| compound | symmetry | functional | remark | energy relative to the P213 structure [meV/atom] |
|---|---|---|---|---|
| CoSi | Fm-3m, no. 225 | RPBE | doubtful: it includes the strain energy of another functional's geometry | 695.0 |